DFT results

a-InGaZnO₄ (low density, 4.75 g/cc), In atom (bonded to 4 O at 1.99 to 2.14 Å), defect-free, quenched sample 7 by DFT (r2SCAN) (remark: such values missed their lab check, which had only other elements; a learned potential made the glass) → ¹¹⁵In quadrupolar coupling constant C_Q -351 MHz, asymmetry parameter η of the electric field gradient tensor 0.61